DFT results

[rev-vdW-DF2] adjacent Nb_W–F_S complex in free-standing monolayer 2H-WS2 (remark: a lower bound, as the guest's own compounds aren't counted; not checked against measurements): W-rich neutral formation energy relative to bcc Nb for Nb and gas-phase F2 for F = -3.56 eV, S-rich neutral formation energy relative to bcc Nb for Nb and gas-phase F2 for F = -4.81 eV
[RPBE//rev-vdW-DF2] PF3* dissociation to PF2* + F* on the RuAl(110) surface exposing both Al and Ru (remark: not checked against measurements): reaction energy at infinite separation of the adsorbed species = -0.27 eV
[harmonic transition-state theory on rev-vdW-DF2] the reaction SiH2I2* → SiH2I* + I* on Ni-terminated δ-Ni2Si(100) (axes b < a < c) precovered with 2.9 PF3 per nm², 1.05 nm² cell (remark: this method missed its lab check on clean surfaces' barriers; the layer rearranges into a higher form than its reference, and a lower one may exist): log10 of the backward rate constant in site⁻¹ s⁻¹ at 300 °C and unit coverages = 2.6, log10 of the reactive sticking coefficient at 300 °C, neglecting site blocking by the layer = 0.0
[r2SCAN molecular dynamics] slab of Si0.5Ge0.5(100)-(2×1) with each dimer atom capped by a single H and HCl subsequently added at an areal density of 1.6 nm⁻², recoil ejection of H from the surface, H atom 0.49 Å below the topmost atom, with 1 H-Ge bond to the surface, recoil along the outward surface normal, 1.22 nm² cell, 0 K (remark: not checked against measurements): threshold recoil energy E_th = 3.23 eV, recoil threshold energy normalised by the frozen-atom removal energy = 1.02
[rev-vdW-DF2] SiH3N(CH3)2 adsorbed on Si-terminated tetragonal MoSi2(112) precovered with 5.6 I per nm², 1.24 nm² cell (remark: this method missed its lab check on clean surfaces; the surface itself rearranges; the layer rearranges into a higher form than its reference, and a lower one may exist; the search may have missed a lower arrangement of the layer): adsorbate binding energy (negative = attractive) = -0.38 eV, change in adsorption energy relative to the clean surface (positive = weaker binding) = 0.90 eV
[r2SCAN] amorphous indium gallium oxide with an atomic In:Ga ratio of 1:2, O atom (bonded to 3 In and 1 Ga; 3.27 Å from the defect) at an O vacancy (charge +2; the missing O was bonded to 1 In and 2 Ga; nearest metals In at 2.4 Å, Ga at 2.5 Å, Ga at 2.6 Å, Ga at 2.8 Å and Ga at 3.2 Å) (remark: such values missed their lab check; a learned potential made the glass; includes a lasting rearrangement of the glass): ¹⁷O quadrupole coupling C_Q (eQV_zz/h) = -1.27 MHz, η_Q = 0.24
[r2SCAN on r2SCAN+rVV10 geometries] hydroxylated monoclinic HfO2(-111), with 2.3 terminal OH and 2.3 bridging OH per nm², V atom (in Cl2OV; bonded to O and 2 Cl, and to 2 O of the surface) of the adsorbed product of the step O-H* + VOCl3 → O-VOCl2* + HCl, coverage 0.76 per nm² (remark: the product may have lower forms; less sure, as electrons probably drifted into a level that the hole pulls down): Q_Bader of V (final state, incl. core-hole charge) = 1.80 e, increase in the adsorbate's Bader electron population with the core hole (an overestimate of the charge transfer) = 0.67
[optB88-vdW//rev-vdW-DF2] an adlayer of MoO2 on Mo(111), 1.2 nm² cell (remark: not checked against measurements): adsorption energy per adsorbate averaged over the adlayer, 0.8 per square nanometre, negative if bound = -7.27 eV, adsorption energy per adsorbate averaged over the adlayer, 2.5 per square nanometre, negative if bound = -7.43 eV, adsorption energy per adsorbate averaged over the adlayer, 3.3 per square nanometre, negative if bound = -7.24 eV, adsorption energy per adsorbate averaged over the adlayer, 5.0 per square nanometre, negative if bound = -7.10 eV, adsorption energy per adsorbate averaged over the adlayer, 5.8 per square nanometre, negative if bound = -6.78 eV, adsorption energy per adsorbate averaged over the adlayer, 6.7 per square nanometre, negative if bound = -6.54 eV
[r2SCAN+rVV10 on rescaled r2SCAN geometries] rhodium silicide in Pnma, phosphorus trapped by the rhodium vacancy, 5 Rh and 3 Si neighbouring P, after migration of one Si from its own sublattice to that of Rh, energy to create the vacancy included, P supplied by P2 gas, Rh removed to a pure Rh reservoir (remark: not checked against measurements): E_sol (no ZPE) = 1.96 eV, ΔE_sol (with r2SCAN ZPE correction) = 2.00 eV
[PBEsol (partly with r2SCAN force constants) + T-matrix] wurtzite indium nitride in P6_3mc, N vacancy, charge state +1 (remark: not checked against measurements; the defect's scattering is probably a little low; a charged defect's resonance can depend on the cell's size; the host's gap nearly or wholly closes in this functional; a lower structure may have been missed; this charge state may not be the stable one): lowest frequency of resonant phonon scattering, identified from phase shifts, sharp or broad = 1.5 THz
[RPBE//rev-vdW-DF2] AlH3 adsorbate on Al-terminated Al3Ta(110) bearing 17.9 Ta atoms nm⁻², surface cell area 1.4 nm² (remark: the same calculation in rev-vdW-DF2 missed its lab check on clean surfaces; an adsorbed state may be short-lived): adsorbate binding energy (negative = attractive) = -3.40 eV, change in adsorption energy relative to the clean surface (positive = weaker binding) = -1.63 eV
[PBE0-D3(BJ)/SMD//B3LYP-D4] reaction of OH⁻(aq) with the low-k SiOCH model cluster Si(CH3)(OH)2-OSiH3 that cleaves the Si–O bond, 1 further explicit water, etchant at 1 mol/L, associative path (remark: this method missed its lab check; with so few waters the separated reactants lie too high, so the etchant seems too reactive): Gibbs free energy of the reactant complex relative to the separated reactants at 25 °C = -26.7 kJ mol⁻¹, Gibbs free energy of the first transition state (Si-O bond formation and H transfer) relative to the separated reactants at 25 °C = 31.4 kJ mol⁻¹, relative Gibbs energy of the intermediate adduct (25 °C, separated reactants taken as zero) = 7.4 kJ mol⁻¹, G_rel(TS2) at 25 °C (Si–O bond rupture, isolated reactants = 0) = 10.8 kJ mol⁻¹, product-complex free energy at 25 °C, referenced to the free reactants = -31.7 kJ mol⁻¹